Within r²SCAN+rVV10, WSbO5 (P-1) is found to have a mass density of 7.37 g/cm^3, a formation energy ΔEcp relative to the most competing phases of 24 meV per atom and a crystal binding energy relative to isolated atoms of 5.62 eV per atom.
Y2TiN2 (Pbcm) was studied in r²SCAN, where its E_form equals -1.56 eV per atom.
cubic LiCoCr4S8(310) surface (No. 216) was studied in r²SCAN, where its workfunction equals 5.69 eV.
monoclinic Mg3NiFe2Sc2Mo4O16 (No. 10) was studied in r²SCAN+U, where its mass density equals 4.98 g/cm^3.